DFT results

Calculations on Mg substituting for Al in Ti3Al (space group P63/mmc) (1 in 6) with vdW-DF-C09 (remark: doubtful: it includes the strain energy of another functional's geometry) yield a ΔE_sub of 1.86 eV.
With DFT (PBEsol), we obtain for an Er substitutional on Ca in cotunnite-type CaF2 (site fraction 1/8) a lattice parameter a of 5.924 Å, a unit-cell parameter b of 3.582 Å, a cell length c of 6.978 Å, an average distance from the impurity site to the 7 nearest atoms of 2.377 Å and a change in average atomic volume of 1.230 %.
Calculations on Pb substituting for Y (site 2 of 2) in YInO3 (space group P63cm) (1 in 6) with DD-RSH-CAM yield a calculated energy gap between occupied and unoccupied states of 1.639 eV, a M_tot per cell of 1 μB and a highest spin moment of any atom of 0.308 μB.
Calculations on neutral Te on the Cd site (site 1 of 5) in rhombohedral Cd5Zn2Te7 (space group R3m, No. 160) (cell size N_atoms = 42) with DFT (PBEsol) yield a calculated largest E_g near the Fermi energy of 0.423 eV and a calculated energy gap between occupied and unoccupied states of 0.423 eV.
Calculations on a (100)-oriented surface of tetragonal SrCuPtGe2 (space group I-4m2, No. 119) (12.9 Å slab) with r2SCAN meta-GGA yield a surface energy σ of 0.93 J/m^2.
With DFT (PBEsol), we obtain for tetragonal TaIrRhZn (space group I-4m2, No. 119) a density of states N(E) averaged over approximately E_F ± 0.4 eV of 0.301 states/eV per atom.
Calculations on a (101)-oriented surface of tetragonal Y2ScCu3 (space group P4/mmm, No. 123) (15.9 Å slab) with SOGGA yield a density of states N(E) averaged over approximately E_F ± 0.2 eV of 0.765 states/eV per atom.
Calculations on monoclinic TiBrClI (space group P2_1/m, No. 11) with r2SCAN+D3(BJ) (remark: doubtful: the cell's symmetry or starting geometry may have kept it from a lower structure) yield a density of states N(E) averaged over approximately E_F ± 0.4 eV of 0.637 states/eV per atom, a spin polarization near E_F of 29.61 % and a highest spin moment of any atom of 0.146 μB.
Calculations on a 2D slab of monoclinic C3N2H4I (space group C2/m, No. 12) (2-layer) with DFT-LDA yield an effective mass of electrons of 5.41 m₀.
With SevenNet-l3i5 (machine-learned potential), we obtain for a neutral missing Al atom (site 1 of 2) in tetragonal Ga2Al4P3Sb3 (space group P-4m2, No. 115) (supercell size: 24 atoms, reference: pure elements) a formation energy E_f of 2.20 eV.
Calculations on tetragonal Rh3Pd (space group I4/mmm, No. 139) with r2SCAN+rVV10 (remark: doubtful: it includes the strain energy of another functional's geometry) yield a formation enthalpy of 0.08 eV atom⁻¹.
With HSE06 hybrid DFT, we obtain for a neutral missing Cu atom in orthorhombic NiCuSn2 (space group Pmma, No. 51) (supercell size: 32 atoms, reference: pure elements) (remark: doubtful: it includes the strain energy of another functional's geometry) a formation energy E_f of 0.73 eV.
Calculations on cubic Mn3Co (space group Fm-3m, No. 225) with DFT (PBEsol) (remark: doubtful) yield a density of states N(E) averaged over approximately E_F ± 0.2 eV of 1.021 states/eV per atom, a mean carrier speed at the Fermi energy of 1.946 10⁵ m/s, a spin polarization near E_F of 62.70 %, a G_VRH of 98.84 GPa, a polycrystalline Young's modulus (Hill) of 254.3 GPa and a C11 of 285.6 GPa.
Calculations on neutral Rh on the W site in tetragonal Mg3WRh4 (space group I4/mmm, No. 139) (supercell size: 32 atoms, reference: pure elements) with r2SCAN meta-GGA yield a formation energy E_f of 0.91 eV.
With PBEsol+DMFT, we obtain for a (100)-oriented surface of tetragonal Sr2MnO3Cl (space group P4/nmm, No. 129) (5.8 Å slab) a maximum PM-phase persistent d-shell moment of 3.918 μB and a maximum equal-time d-shell moment of 4.005 μB.
With vdW-DF3-opt2, we obtain for a (010)-oriented surface of orthorhombic SiC (space group Amm2, No. 38) (15.7 Å slab) (remark: doubtful: it includes the strain energy of another functional's geometry) a surface energy σ of 2.49 J/m^2. As measured, SiC (phase not stated) has a mean surface energy of 2.8 J/m² (ceramic).